formula & symmetry & case & theory & remark & result \\
\hline
Fe$_{3}$Co$_{5}$Pt & No. 44 & - & HSE06 & doubtful: it includes the strain energy of another functional's geometry & formation energy -0.1 eV per atom \\
PbSnS$_{2}$ & No. 14 & ultrathin sheet, 1 monolayer & HSE06 & doubtful: it includes the strain energy of another functional's geometry & formation energy -0.5 eV per atom \\
NiCuSn$_{6}$ & No. 148 & - & HSE06 & - & density of states within about 0.4 eV of the Fermi level 0.368 states/eV per atom \\
In$_{3}$Ga$_{3}$As$_{2}$Sb$_{4}$ & No. 156 & - & r2SCAN-L & - & calculated gap between filled and empty levels 0.000 eV \\
Ag$_{2}$Cu$_{3}$Al$_{2}$ & No. 160 & neutral missing Ag atom (next to 9 Ag and 3 Cu), relative to the pure elements, supercell of 28 atoms & PET-OMAD-S (machine-learned potential) & - & formation energy 0.9 eV \\
C40 TaGe$_{2}$(0001) surface & - & 11.2 Å thick layer & PBEsol & - & surface energy 2.0 J/m² \\
InBi & No. 64 & neutral interstitial In, 32-atom host supercell & HLE17 & - & density of states within about 0.4 eV of the Fermi level 0.501 states/eV per atom \\
Pt$_{2}$GeBi(0 1 0) surface & No. 57 & 10.9 Å thick layer & rev-vdW-DF2 & - & work function 4.4 eV \\
Ti7C2N5 & R-3m & - & PET-OMat-S (machine-learned potential) & - & formation energy -1.5 eV per atom \\
Ta$_{3}$Cr(1 1 0) surface & No. 123 & 8.9 Å thick layer & HSE06 & - & work function 4.8 eV \\
Sr$_{2}$Ir$_{3}$AgGa$_{4}$ & No. 21 & Al substituting for Ga (site 3 of 3), substitution level 1/12 & r²SCAN & - & substitution energy -0.2 eV \\
Sc$_{4}$GaAlN$_{2}$(11$\bar{2}$0) surface & No. 187 & 4.8 Å thick layer & r2SCAN+SOC & doubtful: it includes the strain energy of another functional's geometry & surface energy 1.6 J/m² \\
RuAl$_{8}$(1 0 0) surface & No. 139 & 12.6 Å thick layer & r²SCAN & - & density of states within about 0.2 eV of the Fermi level 0.372 states/eV per atom \\
ZrWMo2S8 & P3m1 & In substituting for Mo (site 2 of 2), 1 in 8 & PET-OMat-S (machine-learned potential) & doubtful: it includes the strain energy of another functional's geometry & substitution energy 4.3 eV \\
AgAu2VSe4 & P-42m & - & PBEsol & - & hole mass (harmonic mean over directions) 0.407 m_e; highest zone-centre vibration of the computed cell 289.5 cm⁻¹ \\
TiCo$_{8}$ & No. 139 & - & MEAM (force field) & - & lowest optical phonon at the zone centre (negative if imaginary) 138.9 cm⁻¹ \\
NaMgSb & P4/nmm & Cd substituting for Na, 6.25% Cd & HSE06 & - & largest spin moment on one atom 0.181 μB \\
Mn$_{2}$AsSb & No. 187 & Bi substituting for Sb, x_Bi = 11.1% & PBEsol & - & density of states within about 0.4 eV of the Fermi level 0.748 states/eV per atom; spin polarisation near the Fermi level -28.37 %; net spin moment of the cell 49.14 μB; largest spin moment on one atom 2.816 μB \\
TiRhPtZn & I-4m2 & (100) surface, 6.0 Å film & vdW-DF2 & - & calculated band gap 0.0 eV \\
In$_{3}$Ga$_{2}$As$_{4}$Sb & No. 160 & Ge substituting for Ga (site 2 of 2), substitution level 1/8 & MACE-MPA-0 (machine-learned potential) & - & substitution energy 1.0 eV \\
RuInPb & No. 74 & - & optB86b-vdW & - & calculated band gap 0.0 eV \\
NbSn$_{2}$(1 0 0) surface & No. 139 & 7.3 Å thick layer & HSEsol & - & work function 4.4 eV \\
Ba$_{3}$Ge$_{2}$Si$_{2}$ & No. 71 & Al substituting for Si, substitution level 1/10 & PET-OMAD-S (machine-learned potential) & - & substitution energy 0.1 eV \\
KRb5Br6 & Cm & - & r²SCAN & - & calculated band gap 4.8 eV \\
Rb$_{2}$PdO$_{2}$ & No. 71 & F substituting for O, substitution level 1/14 & DD-RSH-CAM & - & calculated widest gap near the Fermi level 4.282 eV; calculated gap between filled and empty levels 4.282 eV; net spin moment of the cell 1 μB; largest spin moment on one atom 0.753 μB \\
AgIn & P21/m & - & r²SCAN & doubtful: it includes the strain energy of another functional's geometry & formation energy 0.0 eV per atom \\
YRh$_{2}$GaSi(1 0 0) surface & No. 129 & 8.1 Å thick layer & AM05 & doubtful & density of states within about 0.2 eV of the Fermi level 0.539 states/eV per atom \\
Cd$_{4}$HgO$_{5}$ & No. 12 & - & r2SCAN+D3(BJ) & - & calculated band gap 0.0 eV \\
Ta2Mo3CrC6 & P3m1 & neutral C interstitial, 48-atom cell & PBEsol & - & density of states within about 0.4 eV of the Fermi level 0.350 states/eV per atom \\
InAsO$_{4}$ & No. 141 & neutral missing O atom, 36-atom host supercell & HSE06 & doubtful & calculated widest gap near the Fermi level 2.792 eV; calculated gap between filled and empty levels 2.792 eV \\
In5Ga3Te8 & I4/mmm & neutral Ga-on-Te antisite (next to 1 Ga and 5 In), 32-atom cell, from the pure elements & BLYP & doubtful: it includes the strain energy of another functional's geometry & formation energy 0.5 eV \\
Hg6TeSSe4 & Cm & - & PBEsol & - & transverse speed of sound in a polycrystal 1.318 km/s; elastic Debye temperature 143.6 K \\